First-principles data

Formula; Case; Theory; Length of the shortest molybdenum–molybdenum bond [Å]; Maximum bond distance r_max(Mo–Mo) [Å]; Substrate–adsorbate bond distance d(Mo–Cl) [Å]
clean Mo(110) surface; "surface Mo atom (bonded to 10 Mo, and to Cl of the adsorbate; level with the adsorbate-free surface's top heavy atom; one of 3 alike) beside adsorbed atomic Cl, surface coverage 0.89 nm⁻²"; r2SCAN+rVV10; 2.66; 3.15; 2.57